Calculated properties

Crystal, Case, Method, Remark, Energy relative to the polar Pca21 film [meV per formula unit]
tetragonal (P42/nmc) Hf0.5Zr0.5O2 with Sc on 6.25% of the cation sites and compensating vacancies on 1.56% of the O sites, "clamped to the polar phase's (111) plane at -3% biaxial strain, in its own lowest orientation, one quasi-random Hf15Zr15Sc2O63 cell", LDA, "the same calculation in r2SCAN+rVV10 missed its lab check; the tetragonal cell is distorted, and is tetragonal only on average", -30.2
polar orthorhombic (Pca21) HfO2, "pinned to the (111) surface mesh of the polar phase at 0% biaxial strain, own lowest-energy film orientation", LDA, not checked against measurements, 0.0
"orthorhombic antipolar ZrO2 (space group No. 61, Pbca) containing germanium on 6.25% of its cation sites", "in-plane lattice fixed to the polar phase's (111) plane at -2% biaxial strain, most stable orientation of this phase, one Zr30Ge2O64 special quasirandom structure", r2SCAN+rVV10, not checked against measurements, -7.3
t-phase Hf0.5Zr0.5O2 (P42/nmc) with 3.12% Ca (cation-site basis) and 1.56% compensating O vacancies (O-site basis), "in-plane lattice fixed to the polar phase's (001) plane at -2% biaxial strain, most stable orientation of this phase, one Zr16Hf15CaO63 special quasirandom structure", PBEsol, the same calculation in r2SCAN+rVV10 missed its lab check, 26.8
t-phase ZrO2 (P42/nmc) with 3.12% Ba (cation-site basis) and 1.56% compensating O vacancies (O-site basis), "in-plane lattice fixed to the polar phase's (111) plane at 0% biaxial strain, most stable orientation of this phase, one Zr31BaO63 special quasirandom structure", HSE06 on r2SCAN+rVV10 geometries, the same calculation in r2SCAN+rVV10 missed its lab check, 27.8